r²SCAN predicts that YHgTl (space group P-3m1) has an average Bader charge of Y of 1.65 e, an average Bader charge of Hg of -0.88 e and an average Bader charge of Tl of -0.78 e.
r2SCAN+rVV10 predicts that Re2O4Cl5 (space group P1) has an average Bader charge of Re of 2.57 e, an average Bader charge of O of -0.77 e and an average Bader charge of Cl of -0.41 e.
r2SCAN+rVV10 gives C12H13B2N (space group P-1) an average Bader charge of C of 0.01 e, an average Bader charge of H of -0.19 e, an average Bader charge of B of 1.87 e and an average Bader charge of N of -1.33 e.
r²SCAN gives LaZr (space group Pbcm) an average Bader charge of La of 0.43 e and an average Bader charge of Zr of -0.43 e.
r²SCAN gives Dy5Tl3 (space group I4/mcm) an average Bader charge of Dy of 1.27 e and an average Bader charge of Tl of -2.07 e.
r2SCAN+rVV10 gives La6GeP2Se3 (space group C2/m) an average Bader charge of La of 1.63 e, an average Bader charge of Ge of -1.87 e, an average Bader charge of P of -1.83 e and an average Bader charge of Se of -1.41 e.
r2SCAN+rVV10 predicts that C6H11ClNO2Rh (space group P-1) has an average Bader charge of N of -1.08 e, an average Bader charge of H of 0.06 e, an average Bader charge of Rh of 0.67 e, an average Bader charge of C of 0.45 e, an average Bader charge of O of -1.19 e and an average Bader charge of Cl of -0.62 e.
r²SCAN gives Ca6Ag2P (space group P21/c) an average Bader charge of Ca of 1.19 e, an average Bader charge of Ag of -2.49 e and an average Bader charge of P of -2.19 e.
r²SCAN gives CaRh4B4 (space group P42/n) an average Bader charge of Ca of 1.46 e, an average Bader charge of Rh of -0.34 e and an average Bader charge of B of -0.02 e.
r²SCAN gives Cu2CoSn3S8 (space group R-3m) an average Bader charge of Cu of 0.59 e, an average Bader charge of Co of 0.82 e, an average Bader charge of Sn of 1.64 e and an average Bader charge of S of -0.87 e.
r²SCAN predicts that ScHfPt2 (space group Cmcm) has an average Bader charge of Sc of 1.67 e, an average Bader charge of Hf of 1.87 e and an average Bader charge of Pt of -1.77 e.
r²SCAN gives BaMgIn2 (space group R-3m) an average Bader charge of Ba of 1.23 e, an average Bader charge of Mg of 1.36 e and an average Bader charge of In of -1.30 e.
r²SCAN predicts that TiIrPdZn (space group I-4m2) has an average Bader charge of Ti of 1.57 e, an average Bader charge of Ir of -1.26 e, an average Bader charge of Pd of -0.65 e and an average Bader charge of Zn of 0.34 e.
r2SCAN+U gives CuMgSi2O6 (space group C2/c) an average Bader charge of Cu of 1.32 e, an average Bader charge of Mg of 1.78 e, an average Bader charge of Si of 3.32 e and an average Bader charge of O of -1.62 e.
r²SCAN gives Cd2(AsO4)F (space group C2/c) an average Bader charge of Cd of 1.44 e, an average Bader charge of As of 2.84 e, an average Bader charge of O of -1.24 e and an average Bader charge of F of -0.78 e.
r²SCAN gives Sc2S3 (scandium sesquisulfide) (space group C2/m) an average Bader charge of Sc of 1.88 e and an average Bader charge of S of -1.25 e.
r²SCAN predicts that Sc2Pd2Ga3Ge (space group Cm) has an average Bader charge of Sc of 1.57 e, an average Bader charge of Pd of -1.13 e, an average Bader charge of Ga of -0.12 e and an average Bader charge of Ge of -0.50 e.
r²SCAN predicts that ScGe2TaO8 (space group I-4m2) has an average Bader charge of Sc of 2.18 e, an average Bader charge of Ge of 2.47 e, an average Bader charge of Ta of 3.11 e and an average Bader charge of O of -1.28 e.
r²SCAN gives Ni3S4 (trinickel tetrasulfide) (space group C2/m) an average Bader charge of Ni of 0.75 e and an average Bader charge of S of -0.57 e.
r²SCAN predicts that YFe4B (space group P6/mmm) has an average Bader charge of Y of 1.63 e, an average Bader charge of Fe of -0.19 e and an average Bader charge of B of -0.88 e.
r²SCAN gives Mg2RhO2(BO3) (space group Pbam) an average Bader charge of Mg of 1.76 e, an average Bader charge of Rh of 1.32 e, an average Bader charge of B of 2.41 e and an average Bader charge of O of -1.45 e.
r²SCAN gives Ti6TaZn5 (space group Immm) an average Bader charge of Ti of 1.08 e, an average Bader charge of Ta of -1.07 e and an average Bader charge of Zn of -1.09 e.
r²SCAN gives Sc8Au2C3N3 (space group P-3m1) an average Bader charge of Sc of 1.73 e, an average Bader charge of Au of -1.03 e, an average Bader charge of C of -1.99 e and an average Bader charge of N of -1.94 e.
r²SCAN predicts that LiCdInCl6 (space group P-31c) has an average Bader charge of Li of 0.91 e, an average Bader charge of Cd of 1.27 e, an average Bader charge of In of 1.76 e and an average Bader charge of Cl of -0.66 e.
r2SCAN+rVV10 predicts that SiBiP (space group Pc) has an average Bader charge of Si of 1.46 e, an average Bader charge of Bi of 0.11 e and an average Bader charge of P of -1.57 e.
r2SCAN+rVV10 gives ordered Cs2.5Li0.5Bi (space group P63/mmc) an average Bader charge of Cs of 0.64 e, an average Bader charge of Li of 0.84 e and an average Bader charge of Bi of -2.02 e.
r²SCAN predicts that Zr2Pd9Cu (space group P4/mmm) has an average Bader charge of Zr of 1.82 e, an average Bader charge of Pd of -0.43 e and an average Bader charge of Cu of 0.26 e.
r²SCAN predicts that CoZn (space group Pmma) has an average Bader charge of Co of -0.06 e and an average Bader charge of Zn of 0.06 e.
r²SCAN predicts that HfCoCu (space group Cmcm) has an average Bader charge of Hf of 1.50 e, an average Bader charge of Co of -1.07 e and an average Bader charge of Cu of -0.42 e.
r²SCAN predicts that Y4CTe2S (space group P2/m) has an average Bader charge of Y of 1.73 e, an average Bader charge of C of -2.43 e, an average Bader charge of Te of -1.40 e and an average Bader charge of S of -1.69 e.
r²SCAN predicts that Y2Ni2Sb (space group P4/mbm) has an average Bader charge of Y of 1.59 e, an average Bader charge of Ni of -1.03 e and an average Bader charge of Sb of -1.12 e.
r²SCAN gives Ta2NbGa (space group P4/mmm) an average Bader charge of Ta of 0.32 e, an average Bader charge of Nb of 0.22 e and an average Bader charge of Ga of -0.86 e.